Computed values

1. cubic diamond (C), substitutional Zn impurity, neutral, 2 unpaired electrons, 1e20 defects/cm³: HSE06 (partly with r2SCAN force constants) + T-matrix and Boltzmann transport (remark: the same calculation in r2SCAN missed its lab check; leaves out scattering by the defect's spin or reorientation; rough, as its spin state depends on the k-points) mean rate of pure mass-difference scattering of phonons by defects at 4 THz 1.0 ns⁻¹, mean rate of pure mass-difference scattering of phonons by defects at 6 THz 8.4 ns⁻¹, mean rate of pure mass-difference scattering of phonons by defects at 8 THz 62 ns⁻¹, mean rate of pure mass-difference scattering of phonons by defects at 12 THz 320 ns⁻¹, mean rate of pure mass-difference scattering of phonons by defects at 16 THz 83 ns⁻¹, mean rate of pure mass-difference scattering of phonons by defects at 24 THz 74 ns⁻¹